| Formula | Space group | System | Method | Enthalpy relative to the P3121 phase [meV per atom] |
|---|---|---|---|---|
| SiO2 | P3221 | at 9 GPa | PBE+D3(BJ) | 0.000 |
| BPO4 | P21, #4 | at 15 GPa | PBE | 62.62 |